DFT results

Calculations on Mg on Ga's site next to interstitial Li in wurtzite GaN (P63mc) (charge 0, atom: Mg with 4 N at 1.96 to 2.11 Å and 1 Li at 2.30 Å, part of the defect) with PBEsol ΔSCF on r²SCAN geometries (remark: such values missed their lab check, which had only other elements; the frozen core may make Mg's shifts 10 to 20% too large) yield a Mg 2p XPS chemical shift vs. Mg on the Ga site (q = -1) of 0.63 eV.

Calculations on the O vacancy paired with Mg at the Cu position in cuprite Cu₂O (charge -1, atom: Mg with 4 O at 1.90 to 2.06 Å, part of the defect) with PBEsol ΔSCF on r²SCAN geometries (remark: such values missed their lab check, which had only other elements; the frozen core may make Mg's shifts 10 to 20% too large) yield a Mg 2p XPS chemical shift vs. Mg on the Cu site (q = +1) of -1.81 eV.

With PBEsol ΔSCF on r²SCAN geometries, we obtain for a P antisite on the In site paired with Mg at the In position in zinc-blende InP (#216) (charge +1, atom: Mg with 4 P at 2.48 to 2.63 Å, part of the defect) (remark: such values missed their lab check, which had only other elements; one k-point can split like atoms by about 0.3 eV; the frozen core may make Mg's shifts 10 to 20% too large) a Mg 2p XPS chemical shift vs. Mg on the In site (q = -1) of 0.65 eV.

Calculations on interstitial C paired with Mg at the Si position in 4H-SiC (4H polytype, charge -2, on the Si site with 4 C at 1.88 to 1.89 Å and the C site with 4 Si at 1.88 to 1.90 Å, atom: Mg with 5 C at 2.06 to 2.18 Å, part of the defect) with r²SCAN ΔSCF (remark: such values missed their lab check, which had only other elements; the frozen core may make Mg's shifts 10 to 20% too large) yield a Mg 2p XPS chemical shift vs. Mg on the Si site (q = -2) of 0.48 eV, an initial-state Mg 2p binding-energy shift with respect to the Mg_Si defect with charge -2 of 0.48 eV and a final-state contribution to the Mg 2p core-level shift relative to Mg on the Si site in charge state -2 of 0.00 eV.

With HSE06 ΔSCF on r²SCAN geometries, we obtain for Mg on Ga's site next to O on P's site in zinc-blende GaP (F-43m) (charge 0, atom: Mg with 1 O at 2.10 Å and 3 P at 2.52 Å, part of the defect) (remark: such values missed their lab check, which had only other elements; one k-point can split like atoms by about 0.3 eV; the frozen core may make Mg's shifts 10 to 20% too large) a Mg 2p XPS chemical shift vs. Mg on the Ga site (q = -1) of 1.34 eV.

Calculations on S at the N position paired with Mg at the Al position in wurtzite AlN (#186) (charge 0, atom: Mg with 4 N at 1.99 to 2.54 Å and 1 S at 2.34 Å, part of the defect) with r²SCAN ΔSCF (remark: such values missed their lab check, which had only other elements; the frozen core may make Mg's shifts 10 to 20% too large) yield a Mg 2p XPS chemical shift vs. Mg on the Al site (q = -1) of 0.60 eV, an initial-state Mg 2p binding-energy shift with respect to the Mg_Al defect with charge -1 of 0.70 eV and a final-state contribution to the Mg 2p core-level shift relative to Mg on the Al site in charge state -1 of -0.10 eV.